DFT results

amorphous indium zinc oxide with an atomic In:Zn ratio of 1:2, O atom (neighbours In at 2.10 Å (which has 4 O), Zn at 2.10 Å (4 O), In at 2.14 Å (5 O), In at 2.59 Å (5 O); 2.38 Å from the defect) at an O vacancy with one H 2.4 Å away (charge 0; as H on metal; the missing O was bonded to 2 In and 1 Zn; the metals nearest to the vacant site are In at 1.8 Å, Zn at 1.8 Å, In at 2.4 Å, In at 3.1 Å and Zn at 3.7 Å)
functional: HSE06 on r²SCAN geometries
remark: a learned potential made the glass; this form is never the stable one in HSE06
spin-up minus spin-down s-electron count in the atomic PAW sphere: 0.006 electrons
l = 1 projected spin population in the atom's PAW augmentation sphere: 0.043 electrons

amorphous indium gallium oxide with an atomic In:Ga ratio of 1:5, H atom (neighbours Ga at 1.61 Å (which has 5 O); nearest O at 2.61 and 2.73 Å) at an O vacancy holding one H (charge 0; as H on metal; the missing O was bonded to 3 Ga; nearest metals Ga at 2.1 Å, Ga at 2.3 Å, Ga at 2.5 Å, Ga at 3.2 Å and In at 3.4 Å)
functional: LAK on r²SCAN geometries
remark: a learned potential made the glass; this form is never the stable one in HSE06
spin-up minus spin-down s-electron count in the atomic PAW sphere: 0.001 electrons

amorphous indium gallium zinc oxide with an atomic ratio of In:Ga:Zn = 2:1:1, Ga atom (neighbours O at 1.83, 1.83 and 1.91 Å; nearest metal In at 2.97 Å; 1.81 Å from the defect) with the most spin in its sphere at an O vacancy with one H 3.2 Å away (charge 0; as H on metal; the missing O was bonded to 2 Ga and 1 Zn; the metals nearest to the vacant site are Ga at 1.8 Å, In at 1.9 Å, Zn at 1.9 Å, Ga at 3.2 Å and Ga at 3.3 Å)
functional: HSE06 on r²SCAN geometries
remark: a learned potential made the glass; this form is never the stable one in HSE06
spin-up minus spin-down s-electron count in the atomic PAW sphere: 0.088 electrons
l = 1 projected spin population in the atom's PAW augmentation sphere: 0.103 electrons
l = 2 spin population in the atom's PAW augmentation sphere: 0.009 electrons

amorphous indium gallium zinc oxide with an atomic ratio of In:Ga:Zn = 1:1:4, Zn atom (neighbours O at 1.90, 1.94 and 1.99 Å; H at 1.75 Å; nearest metal Zn at 2.83 Å; 1.75 Å from the defect) at an O vacancy holding one H (charge 0; as H on metal; the missing O was bonded to 1 In and 2 Zn; nearest metals Zn at 1.8 Å, Zn at 1.9 Å, In at 2.5 Å, Zn at 2.8 Å and In at 3.0 Å)
functional: r2SCAN meta-GGA
remark: a learned potential made the glass; this form is never the stable one in HSE06
spin-up minus spin-down s-electron count in the atomic PAW sphere: 0.002 electrons
l = 1 projected spin population in the atom's PAW augmentation sphere: 0.004 electrons
l = 2 spin population in the atom's PAW augmentation sphere: 0.006 electrons

amorphous indium gallium zinc oxide with an atomic ratio of In:Ga:Zn = 4:2:3, H atom (neighbours Zn at 1.68 Å (which has 3 O), Zn at 1.70 Å (3 O); nearest O at 2.69 and 2.73 Å) at an O vacancy holding one H (charge 0; as H on metal; the missing O was bonded to 1 In, 1 Ga and 2 Zn; nearest metals Zn at 1.8 Å, Ga at 1.9 Å, Zn at 2.1 Å, In at 2.6 Å and Zn at 3.3 Å)
functional: LAK on r²SCAN geometries
remark: a learned potential made the glass; it may ionize in a larger cell; this form is never the stable one in HSE06
spin-up minus spin-down s-electron count in the atomic PAW sphere: 0.025 electrons

amorphous In-Ga oxide (In:Ga = 1:2), Ga atom (neighbours O at 1.85, 1.86, 1.89 and 1.91 Å; nearest metal Ga at 3.07 Å; 6.69 Å from the defect) at an O vacancy holding one H (charge 0; as H on metal; the missing O was bonded to 1 In and 2 Ga; nearest metals Ga at 1.7 Å, Ga at 1.9 Å, Ga at 3.0 Å, Ga at 3.2 Å and In at 3.3 Å)
functional: HSE06 on r²SCAN geometries
remark: a learned potential made the glass; it may ionize in a larger cell; this form is never the stable one in HSE06
spin-up minus spin-down s-electron count in the atomic PAW sphere: 0.007 electrons
l = 1 projected spin population in the atom's PAW augmentation sphere: 0.005 electrons
l = 2 spin population in the atom's PAW augmentation sphere: 0.001 electrons

amorphous indium gallium zinc oxide with an atomic ratio of In:Ga:Zn = 1:3:2, O atom (neighbours Ga at 1.86 Å (which has 3 O), Ga at 1.88 Å (4 O), Zn at 1.96 Å (4 O); 2.74 Å from the defect) at an O vacancy with one H 3.6 Å away (charge 0; as H on metal; the missing O was bonded to 1 Ga and 3 Zn; the metals nearest to the vacant site are Zn at 1.4 Å, Ga at 1.8 Å, Ga at 3.2 Å, Zn at 3.4 Å and Ga at 3.6 Å)
functional: HSE06 on r²SCAN geometries
remark: a learned potential made the glass; this form is never the stable one in HSE06
spin-up minus spin-down s-electron count in the atomic PAW sphere: 0.006 electrons
l = 1 projected spin population in the atom's PAW augmentation sphere: 0.049 electrons

Ga2O3 in the amorphous phase, O atom (neighbours Ga at 1.84 Å (which has 4 O), Ga at 1.85 Å (4 O), Ga at 2.09 Å (4 O); 2.84 Å from the defect) at an O vacancy with one H 2.5 Å away (charge 0; as H on metal; the missing O was bonded to 3 Ga; the metals nearest to the vacant site are Ga at 1.8 Å, Ga at 1.8 Å, Ga at 2.5 Å, Ga at 3.1 Å and Ga at 3.4 Å)
functional: LAK on r²SCAN geometries
remark: a learned potential made the glass; this form is never the stable one in HSE06
spin-up minus spin-down s-electron count in the atomic PAW sphere: 0.010 electrons
l = 1 projected spin population in the atom's PAW augmentation sphere: 0.054 electrons

amorphous indium gallium zinc oxide with an atomic ratio of In:Ga:Zn = 1:4:1, In atom (neighbours O at 2.10, 2.15, 2.21 and 2.58 Å; nearest metal Ga at 2.98 Å; 3.49 Å from the defect) with the most spin in its sphere at an O vacancy holding one H (charge 0; as H on metal; the missing O was bonded to 3 Ga and 1 Zn; nearest metals Ga at 1.7 Å, Ga at 1.9 Å, Ga at 2.5 Å, Zn at 2.7 Å and Ga at 3.6 Å)
functional: r2SCAN meta-GGA
remark: a learned potential made the glass; it may ionize in a larger cell; this form is never the stable one in HSE06
spin-up minus spin-down s-electron count in the atomic PAW sphere: 0.189 electrons
l = 1 projected spin population in the atom's PAW augmentation sphere: 0.059 electrons
l = 2 spin population in the atom's PAW augmentation sphere: 0.005 electrons

amorphous gallium zinc oxide with an atomic Ga:Zn ratio of 1:1, O atom (neighbours Ga at 1.90 Å (which has 4 O), Ga at 1.96 Å (4 O), Zn at 1.99 Å (3 O), Zn at 2.19 Å (4 O); 2.9 Å from the defect) at an O vacancy with one H 2.5 Å away (charge 0; as H on metal; the missing O was bonded to 1 Ga and 2 Zn; the metals nearest to the vacant site are Ga at 1.6 Å, Zn at 1.7 Å, Zn at 2.3 Å, Ga at 3.2 Å and Ga at 3.4 Å)
functional: LAK on r²SCAN geometries
remark: a learned potential made the glass; this form is never the stable one in HSE06
spin-up minus spin-down s-electron count in the atomic PAW sphere: 0.004 electrons
l = 1 projected spin population in the atom's PAW augmentation sphere: 0.044 electrons

InGaZnO4 in the amorphous phase, H atom (neighbours Ga at 1.61 Å (which has 3 O), Zn at 2.16 Å (4 O), In at 2.26 Å (5 O); nearest O at 2.42 and 2.67 Å) at an O vacancy holding one H (charge 0; as H on metal; the missing O was bonded to 1 In, 2 Ga and 1 Zn; nearest metals Ga at 1.8 Å, Zn at 2.1 Å, In at 2.3 Å, Ga at 2.4 Å and In at 3.3 Å)
functional: HSE06 on r²SCAN geometries
remark: a learned potential made the glass; it may ionize in a larger cell; this form is never the stable one in HSE06
spin-up minus spin-down s-electron count in the atomic PAW sphere: 0.001 electrons

amorphous gallium zinc oxide with an atomic Ga:Zn ratio of 1:5, Ga atom (neighbours O at 1.88, 1.88 and 1.91 Å; H at 2.15 Å; nearest metal Zn at 2.86 Å; 1.57 Å from the defect) with the most spin in its sphere at an O vacancy holding one H (charge 0; as H on metal; the missing O was bonded to 1 Ga and 2 Zn; nearest metals Ga at 1.6 Å, Zn at 1.9 Å, Zn at 1.9 Å, Zn at 2.9 Å and Ga at 3.2 Å)
functional: HSE06 on r²SCAN geometries
remark: a learned potential made the glass; it may ionize in a larger cell; this form is never the stable one in HSE06
spin-up minus spin-down s-electron count in the atomic PAW sphere: 0.095 electrons
l = 1 projected spin population in the atom's PAW augmentation sphere: 0.080 electrons
l = 2 spin population in the atom's PAW augmentation sphere: 0.007 electrons

amorphous indium gallium zinc oxide with an atomic ratio of In:Ga:Zn = 10:1:1, In atom (neighbours O at 1.98, 1.99, 2.08 and 2.10 Å; nearest metal In at 3.20 Å; 5.45 Å from the defect) at an O vacancy holding one H (charge 0; as H on metal; the missing O was bonded to 2 In and 1 Ga; nearest metals Ga at 2.1 Å, In at 2.4 Å, In at 2.8 Å, In at 3.2 Å and In at 3.5 Å)
functional: r2SCAN meta-GGA
remark: a learned potential made the glass; it may ionize in a larger cell; this form is never the stable one in HSE06
spin-up minus spin-down s-electron count in the atomic PAW sphere: 0.003 electrons
l = 1 projected spin population in the atom's PAW augmentation sphere: -0.001 electrons
l = 2 spin population in the atom's PAW augmentation sphere: 0.000 electrons

amorphous indium gallium oxide with an atomic In:Ga ratio of 1:1, O atom (neighbours In at 2.04 Å (which has 3 O), In at 2.07 Å (5 O), In at 2.10 Å (6 O); 2.98 Å from the defect) at an O vacancy with one H 3.2 Å away (charge 0; as H on metal; the missing O was bonded to 1 In and 2 Ga; the metals nearest to the vacant site are In at 1.6 Å, Ga at 2.0 Å, Ga at 2.7 Å, Ga at 3.5 Å and In at 3.7 Å)
functional: r2SCAN meta-GGA
remark: a learned potential made the glass; this form is never the stable one in HSE06
spin-up minus spin-down s-electron count in the atomic PAW sphere: 0.004 electrons
l = 1 projected spin population in the atom's PAW augmentation sphere: 0.063 electrons

amorphous indium gallium zinc oxide with an atomic ratio of In:Ga:Zn = 3:2:1, In atom (neighbours O at 2.07, 2.12, 2.15 and 2.20 Å; nearest metal Ga at 2.94 Å; 1.98 Å from the defect) with the most spin in its sphere at an O vacancy with one H 2.8 Å away (charge 0; as H on metal; the missing O was bonded to 1 In, 1 Ga and 2 Zn; the metals nearest to the vacant site are Ga at 2.0 Å, In at 2.0 Å, Zn at 2.2 Å, Zn at 2.5 Å and In at 3.6 Å)
functional: r2SCAN meta-GGA
remark: a learned potential made the glass; it may ionize in a larger cell; this form is never the stable one in HSE06
spin-up minus spin-down s-electron count in the atomic PAW sphere: 0.065 electrons
l = 1 projected spin population in the atom's PAW augmentation sphere: 0.042 electrons
l = 2 spin population in the atom's PAW augmentation sphere: 0.008 electrons

amorphous gallium zinc oxide with an atomic Ga:Zn ratio of 1:2, Ga atom (neighbours O at 1.77, 1.78 and 1.80 Å; nearest metal Zn at 3.19 Å; 2.34 Å from the defect) at an O vacancy (charge +1; the missing O was bonded to 3 Ga and 1 Zn; nearest metals Ga at 1.7 Å, Ga at 1.9 Å, Ga at 2.3 Å, Zn at 2.4 Å and Ga at 3.1 Å)
functional: r2SCAN meta-GGA
remark: a learned potential made the glass; this form is never the stable one in HSE06
spin-up minus spin-down s-electron count in the atomic PAW sphere: -0.001 electrons
l = 1 projected spin population in the atom's PAW augmentation sphere: -0.001 electrons
l = 2 spin population in the atom's PAW augmentation sphere: 0.003 electrons

amorphous indium zinc oxide with an atomic In:Zn ratio of 1:1, Zn atom (neighbours O at 1.86, 1.94 and 1.95 Å; nearest metal In at 2.90 Å; 2.14 Å from the defect) at an O vacancy with one H 2.7 Å away (charge 0; as H on metal; the missing O was bonded to 2 In and 1 Zn; the metals nearest to the vacant site are In at 1.7 Å, Zn at 2.1 Å, In at 2.2 Å, In at 3.1 Å and Zn at 3.7 Å)
functional: HSE06 on r²SCAN geometries
remark: a learned potential made the glass; this form is never the stable one in HSE06
spin-up minus spin-down s-electron count in the atomic PAW sphere: 0.006 electrons
l = 1 projected spin population in the atom's PAW augmentation sphere: 0.015 electrons
l = 2 spin population in the atom's PAW augmentation sphere: 0.013 electrons

amorphous In-Ga-Zn oxide (In:Ga:Zn = 3:1:2), In atom (neighbours O at 2.08, 2.08, 2.09, 2.21 and 2.25 Å; nearest metal In at 3.18 Å; 4.88 Å from the defect) at an O vacancy with one H 2.2 Å away (charge 0; as H on metal; the missing O was bonded to 2 In and 1 Ga; the metals nearest to the vacant site are Ga at 1.7 Å, In at 2.0 Å, In at 2.4 Å, Ga at 3.4 Å and Zn at 3.5 Å)
functional: LAK on r²SCAN geometries
remark: a learned potential made the glass; this form is never the stable one in HSE06
spin-up minus spin-down s-electron count in the atomic PAW sphere: 0.004 electrons
l = 1 projected spin population in the atom's PAW augmentation sphere: 0.004 electrons
l = 2 spin population in the atom's PAW augmentation sphere: 0.001 electrons

amorphous gallium zinc oxide with an atomic Ga:Zn ratio of 2:1, Ga atom (neighbours O at 1.87, 1.91 and 1.94 Å; nearest metal Zn at 2.85 Å; 3.33 Å from the defect) with the most spin in its sphere at an O vacancy holding one H (charge 0; as H on metal; the missing O was bonded to 2 Ga and 2 Zn; nearest metals Zn at 1.9 Å, Ga at 2.0 Å, Zn at 2.4 Å, Ga at 2.4 Å and Zn at 3.4 Å)
functional: HSE06 on r²SCAN geometries
remark: a learned potential made the glass; it may ionize in a larger cell; this form is never the stable one in HSE06
spin-up minus spin-down s-electron count in the atomic PAW sphere: 0.151 electrons
l = 1 projected spin population in the atom's PAW augmentation sphere: 0.080 electrons
l = 2 spin population in the atom's PAW augmentation sphere: 0.013 electrons